DFT results

hexagonal La2O3 (space group P-3m1), Zr on La's site next to interstitial H, charge +1, spin 1/2, about C1 symmetry, nucleus: La with 7 O at 2.35 to 2.73 Å, 3.44 Å from the atom with the most spin
functional: DD-PBE0 on HSE06 geometries
remark: hardly checked against measurements for such a metal; this charge is never the stable one; the isotropic part lacks core polarization
isotropic ¹³⁹La hyperfine coupling a: 51.5 MHz
axial ¹³⁹La hyperfine coupling b (A∥ = a + 2b): 4.95 MHz